First-principles data

At the PBEsol+SOC level, SnNiCaGe2 (I4mm) shows a DOS near E_F (about ±0.2 eV) of 0.357 states/eV per atom.